Simulation summary

Within DFT-HSE06, interstitial gallium (Gaᵢ) in GaN (charge +2, spin 1/2, about C3v symmetry, nucleus: N with 4 Ga at 1.93 to 1.95 Å, 5.85 Å from the atom with the most spin, mean of 3 alike) is found to have a principal ¹⁴N hyperfine value (smallest in size) of 2.78 MHz, a principal ¹⁴N hyperfine value (middle in size) of 2.79 MHz, a principal ¹⁴N hyperfine value (largest in size) of 3.92 MHz and a core-polarization part of the isotropic ¹⁴N hyperfine coupling of -0.31 MHz. Within r2SCAN+rVV10, O vacancy close to the Si(001)/SiO₂ interface (0.0 Å into the Si from interface 1, total charge 0, reaction: Si-Si + H2O → Si-OH + H-Si) (remark: one path at one site in one model; may include a change elsewhere in the stack; an end point may not be fully relaxed; not checked against measurements) is found to have a forward barrier of 2.16 eV, a reverse barrier of 2.29 eV and a reaction energy (final less initial state) of -0.14 eV. A full inhibitor layer of benzoic acid (bound by PhCOOH + OH* → C7H5O2* + H2O) on amorphous SiO2 with 4.1 OH per nm² (1.45 nm² cell, 3.4 molecules per nm²) was studied in r2SCAN+rVV10 (remark: one patch of a glass that a learned potential made; the slab has a lower form), where its diameter of the widest opening once the most weakly held molecule is removed equals 3.8 Å, its fraction of the surface covered by the molecules' van der Waals spheres equals 0.89, its diameter of the widest opening equals 1.7 Å and its mean height of the molecules' top atoms above the surface equals 4.6 Å. Within r2SCAN+rVV10, one He atom in TiO₂ glass (remark: not checked against measurements; a learned potential made the glass; in some cells what the saddle joins is unconfirmed, or the barrier is only a lower bound for its path) is found to have a barrier to permeation (highest point of the easiest path through the glass, relative to the free gas, median over 5 cells) of 1.27 eV, a barrier to permeation with zero-point energy (highest point of the easiest path through the glass, relative to the free gas, median over 5 cells) of 1.34 eV, a barrier to diffusion (highest point of the easiest path through the glass, relative to the lowest site, median over 5 cells) of 1.13 eV and a barrier to diffusion with zero-point energy (highest point of the easiest path through the glass, relative to the lowest site, median over 5 cells) of 1.17 eV. Mn on Al's site at the top of the slip by 1/6[11-2] on (111) in Al [Fm-3m] was studied in DFT-r2SCAN, where its distance from Mn to its nearest atom (on the site nearest the fault plane) equals 2.731 Å, its distance from Mn to its nearest atom (far from the fault) equals 2.779 Å and its relaxation volume (far from the fault) equals -3.9 Å³. A Zn atom (with a share of the trapped electrons; neighbours O at 1.98, 2.01 and 2.08 Å; nearest metal In at 2.71 Å; 1.56 Å from the defect) at an O vacancy (charge 0; the missing O was bonded to 3 In and 1 Zn; nearest metals Zn at 1.6 Å, In at 2.0 Å, In at 2.3 Å, In at 2.5 Å and Zn at 3.0 Å) in amorphous InGaZnO4 was studied in DFT-r2SCAN (remark: not checked against measurements; a learned potential made the glass; with the core hole its sign may differ), where its initial-state Zn 1s binding-energy shift (relative to its element's mean in the defect-free film) equals 0.87 eV and its initial-state Zn 1s binding-energy shift (relative to the same atom without the defect) equals 0.65 eV. Within PBE0-D3(BJ)/SMD//B3LYP-D4 with 12 explicit outer waters, the solution-phase equilibrium C₂H₇NO + [Ru(H₂O)₆]²⁺ ⇌ [Ru(C₂H₇NO)(H₂O)₄]²⁺ + 2 H₂O (solvent: water) (ligand, in any protonation state: ethanolamine) (remark: the same calculation in ωB97M-V/SMD missed its lab check; the method's mean absolute error on like measurements is 2.2 log units; a structure keeps a stray imaginary mode) is found to have a log10 of the binding constant at 25 °C of 11.0. Within ωB97M-V//ωB97X-D3(BJ), the gas-phase abstraction TaF5 + SiCl3 → TaF4 + SiCl3F is found to have a Eckart tunneling factor at the highest transition state (100 °C) of 1, a Eckart tunneling factor at the highest transition state (200 °C) of 1, a Eckart tunneling factor at the highest transition state (300 °C) of 1 and a Eckart tunneling factor at the highest transition state (400 °C) of 1. An O atom (bonded to 1 In and 2 Ga; 3.22 Å from the defect) at an O vacancy (charge +2; the missing O was bonded to 1 In and 2 Ga; nearest metals In at 1.8 Å, Ga at 1.9 Å, Ga at 2.2 Å, Ga at 3.5 Å and Zn at 3.7 Å) in amorphous In-Ga-Zn oxide (In:Ga:Zn = 1:2:1) was studied in DFT-r2SCAN (remark: such values missed their lab check; a learned potential made the glass; includes a lasting rearrangement of the glass), where its quadrupole coupling C_Q of ¹⁷O equals 4.53 MHz and its field-gradient asymmetry η equals 0.28. the Cl-loss channel forming ZrCl(OH)₂⁻ in DEA to gaseous ZrCl₂(OH)₂ was studied in CCSD(T)//ωB97X-D3(BJ) (remark: not checked against measurements), where its thermochemical threshold energy at 0 K equals 4.32 eV. An O atom (bonded to 3 In and 1 Zn at 1.94 to 2.19 Å) in amorphous In-Zn-O with In:Zn = 1:1 (pristine structure from quench run 3) was studied in HSE06 on r2SCAN geometries (remark: such values missed their lab check; a learned potential made the glass), where its quadrupole coupling C_Q of ¹⁷O equals 2.38 MHz. Within transition-state theory on r2SCAN+rVV10, SiH2I2 adsorbed on a full inhibitor layer of aniline (bound by aniline → C6H6N* + ½ H2; 4.5 per nm²), less one molecule per cell, on bare TiN(100) (1.78 nm² cell) (remark: not checked against measurements; with estimated vibrations) is found to have a Arrhenius activation energy of molecular desorption (400 °C) of 0.66 eV, a log10 of the prefactor of molecular desorption in s⁻¹ (400 °C) of 16.7, a log10 of the rate constant of molecular desorption in s⁻¹ (250 °C) of 10.3, a log10 of the rate constant of molecular desorption in s⁻¹ (400 °C) of 11.8 and a log10 of the rate constant of molecular desorption in s⁻¹ (550 °C) of 12.7.